We ran r²SCAN on Sn<sub>4</sub>Ge<sub>2</sub>PbSi in Cm, No. 8 and found that its average DOS within approximately ±0.4 eV of the Fermi level is 0.079 states/eV per atom and its energy relative to the composition-weighted average of Sn<sub>2</sub>GeSi and Sn<sub>2</sub>GePb in their R-3m forms is -3.561 meV atom⁻¹.
When a sheet of Li2TeCl6 in P-31m (3 layers) is calculated with PBEsol+D3(BJ), the electron affinity (EA) is 4.25 eV.
When Au substituting for Pt in Zr2Pt2AlBi in Fdd2 (1 in 8) is calculated with PBEsol, the substitution energy is 1.92 eV.
When CdHg<sub>4</sub>S<sub>5</sub> in Cm, No. 8 is calculated with PBEsol, the softest optical mode frequency at q = 0 (negative if unstable) is 25.63 1/cm.
We ran PET-OMAD-S (machine-learned potential) on neutral La<sub>Al</sub> (4-fold site) in La<sub>2</sub>Pt<sub>4</sub>Al<sub>3</sub>Sn in P-4m2, No. 115 (30-atom simulation cell, with respect to the elemental phases) and found that its formation enthalpy is 0.37 eV.
We ran r²SCAN on MgAl<sub>2</sub>SnAs<sub>4</sub> in I-42m, No. 121 and found that its E<sub>form</sub> is -0.51 eV atom⁻¹.
When Ca<sub>2</sub>ScSbO<sub>6</sub> in Fm-3m, No. 225 is calculated with r2SCAN-L, the CBM effective mass is 0.42 m₀.
When TaMoReS6 in Cm is calculated with PBEsol+DMFT, the maximum long-time d-shell magnetic moment in the paramagnetic phase is 0.048 μ_B and the largest unscreened (instantaneous) d-shell local moment is 1.710 μ_B.
We ran MACE-MPA-0 (machine-learned potential) on neutral Mn<sub>Ge</sub> (site 1 of 3) in HfMn<sub>6</sub>Ge<sub>6</sub> in P6/mmm, No. 191 (39-atom simulation cell, with respect to the elemental phases) and found that its formation enthalpy is 0.90 eV.
We ran r²SCAN on AlIn3Cu2 in Fmm2 and found that its crystallographic density D<sub>x</sub> is 7.526 g/cm^3, its ⟨d<sub>NN</sub>⟩ is 2.702 Å, its lattice constant a is 5.244 Å, its lattice constant b is 9.119 Å, its lattice parameter c is 9.201 Å and its mean bond length at the Al site for 15-fold coordination is 3.150 Å.
When Ta<sub>Ti</sub> in TiSi<sub>2</sub> in C2/c, No. 15 (site fraction 1/10) is calculated with r²SCAN, the lattice constant a is 3.526 Å, the lattice constant b is 13.54 Å, the lattice parameter c is 3.573 Å, the mean dopant-site bond length (CN = 10) is 2.687 Å and the relative change in volume per atom is 0.384 %.
We ran PBEsol on Ta<sub>3</sub>Mo<sub>3</sub>C<sub>4</sub>N<sub>2</sub> in P2, No. 3 and found that its polycrystalline longitudinal sound velocity is 7.426 km/s, its polycrystalline transverse sound velocity is 4.372 km/s and its elastic Debye temperature θ<sub>D</sub> is 658.4 K.
When Cd<sub>2</sub>Si<sub>2</sub>AsP<sub>3</sub> in C2, No. 5 is calculated with HSE06, the hole effective mass m<sub>h</sub>* harmonically averaged over directions is 0.264 m₀.
When HfNiRu<sub>5</sub>Zn in Amm2, No. 38 is calculated with r²SCAN, the volume is 14.0 Å^3/atom.
We ran r²SCAN on a (110) slab of Fe<sub>4</sub>Pd<sub>5</sub> in I4/mmm, No. 139 (thickness t = 11.3 Å) and found that its total magnetic moment per atom is 1.64 μB per atom.
When neutral P<sub>i</sub> in In<sub>5</sub>N<sub>2</sub>P<sub>3</sub> in Cm, No. 8 (30-atom simulation cell, with respect to the elemental phases) is calculated with r2SCAN+D3(BJ)-ATM, the formation enthalpy is 2.67 eV.
We ran r2SCAN+SOC on Nb<sub>3</sub>V<sub>8</sub>Ru in R3m, No. 160 and found that its average DOS within approximately ±0.4 eV of the Fermi level is 0.803 states/eV per atom.
We ran r²SCAN on a (110) slab of Fe<sub>2</sub>CuAl<sub>3</sub> in P4/mmm, No. 123 (thickness t = 4.1 Å) and found that its surface energy is 1.41 J m⁻².
We ran MACE-MPA-0+D3(BJ) (machine-learned potential) on As substituting for S (site 1 of 4) in CdHgSSe in Cm (1 in 8) and found that its substitution energy is 1.32 eV.
We ran r²SCAN on the (110) surface of Ba4Mg3Ag in P4/mmm (11.9 Å film) and found that its computed band-gap energy is 0.00 eV.
We ran PBEsol on Rb2RuI6 in Fm-3m and found that its softest optical mode frequency at q = 0 (negative if unstable) is 14.10 1/cm.
We ran PBEsol on a (010) slab of La<sub>3</sub>Al<sub>2</sub>Sn<sub>2</sub> in Immm, No. 71 (thickness t = 6.8 Å) and found that its average DOS within approximately ±0.2 eV of the Fermi level is 1.071 states/eV per atom.
We ran PBEsol on Pb<sub>3</sub>SnS<sub>4</sub> in Cmmm, No. 65 and found that its lattice constant a is 8.292 Å, its lattice constant b is 11.73 Å and its lattice parameter c is 4.146 Å.
When a (100) slab of Ti<sub>2</sub>Mo<sub>3</sub>Si<sub>4</sub> in P2<sub>1</sub>/c, No. 14 (thickness t = 12.3 Å) is calculated with r²SCAN, the surface energy is 1.94 J m⁻².